Simulation summary

Formula	Space group	System	Theory	Remark	Surface energy per unit area [J/m^2]
RuPdGa2	#123	(110) surface plane, 4.3 Å film	DFT (LDA)	doubtful: it includes the strain energy of another functional's geometry	1.9
Rh6CoPt2	#12	(100) surface plane, 16.2 Å film	MACE-MPA-0 (machine-learned potential)	-	2.5
TaRh2Al	#139	(100) surface plane, 8.1 Å film	SevenNet-l3i5 (machine-learned potential)	-	1.9
Y2InSn2	P4/mbm	(100) surface, 3.9 Å film	DFT-PBEsol	-	1.0
Au3Cu2Zn3	#189	(10-10) surface plane, 6.0 Å film	r²SCAN+SOC	doubtful: it includes the strain energy of another functional's geometry	1.1
HfTiSi2O8	#71	(001) surface plane, 9.6 Å film	MACE-MPA-0 (machine-learned potential)	-	1.1
K2ZrF6	#15	(110) surface plane, 11.3 Å film	DFT-r2SCAN	-	0.4
Ca3Zn2Ga	#123	(110) surface plane, 10.2 Å film	PET-OMat-S (machine-learned potential)	-	0.6
TaRu3Ge2	#123	(110) surface plane, 8.5 Å film	HSE12	doubtful: it includes the strain energy of another functional's geometry	1.7
LaCoO3	#62	(100) surface plane, 5.3 Å film	DFT-r2SCAN	-	1.4
Sc6CN2	#12	(100) surface plane, 13.7 Å film	DFT-PBEsol	-	1.3
Hf5In	#189	(10-10) surface plane, 18.8 Å film	MACE-MPA-0 (machine-learned potential)	-	2.0